r2SCAN+U predicts that Bi2InCrO6 (P21/c) (remark: has imaginary modes) has a most imaginary phonon frequency of -27 cm⁻¹ and an upper limit of the phonon spectrum of 615 cm⁻¹.